Calculated properties

At the HSE06 level, monoclinic BiSbS₃ (P2₁/m) shows a computed band gap of 1.5 eV.

At the r²SCAN level, orthorhombic Ir₃Ru intermetallic (Imm2) shows a mean distance from Ir to its 12 nearest neighbours of 2.709 Å.

At the PBEsol level, delafossite AlAgO₂ (R3̄m) (+1.5% (101̄0) biaxial strain, out-of-plane dimension fixed) shows an energy relative to the unstrained cell of 6.486 meV/atom and a mean in-plane stress, positive in tension of 6.487 GPa.

According to r²SCAN, tetragonal PtAu₂Zn₃ intermetallic (P4/mmm) has a volume of 15 Å³/atom.

At the rMS-RPBEl level, tetragonal Y₃Au₂Ga intermetallic (P4/mmm) shows a formation energy of -0.8 eV/atom.

At the SevenNet-0 (machine-learned potential) level, cubic Ba₂LuFeO₆ (barium lutetium iron oxide) (Fm3̄m) (remark: not the ground state) shows a lowest optical phonon at the zone centre (negative if imaginary) of 106.9 cm⁻¹.

According to r2SCAN+rVV10, orthorhombic W₂TiMoSe₈ (tungsten titanium molybdenum selenide) (Pmm2) ([010]–[100] shear strain: +2.25%) has a density of states within about 0.4 eV of the Fermi level of 0.293 states/eV per atom, an energy relative to the unstrained cell of 0.429 meV/atom and a shear stress of 0.286 GPa.

At the r²SCAN level, trigonal Zn₄Mg₂Se₅Te (P3m1) shows an electron effective mass of 0.16 m_e.

At the LDA level, Ti2PtNiAl2 (P-6m2) shows a density of states within about 0.2 eV of the Fermi level of 0.715 states/eV per atom.

According to r²SCAN, monoclinic MnPt₂Ni₂ intermetallic (C2/m) has a density of states within about 0.4 eV of the Fermi level of 0.899 states/eV per atom, a spin polarisation near the Fermi level of -39.48 %, a highest zone-centre vibration of the computed cell of 345.6 cm⁻¹ and a largest spin moment on one atom of 3.689 μB.

According to r²SCAN, rhombohedral CdZnIn₄O₈ (cadmium zinc indium oxide) (R3m) (+1.6% (0001) biaxial strain, out-of-plane dimension fixed) (remark: without LO-TO splitting) has a highest zone-center phonon of 605 cm-1.

At the HSE06 level, trigonal Ba₃Sc₂ZrO₉ (barium scandium zirconium oxide) (P3̄m1) (biaxial ε_∥ = +1.5%, (112̄0) plane) shows a density of states within about 0.4 eV of the Fermi level of 0.590 states/eV per atom, an energy relative to the unstrained cell of 4.824 meV/atom and a mean in-plane stress, positive in tension of 3.394 GPa.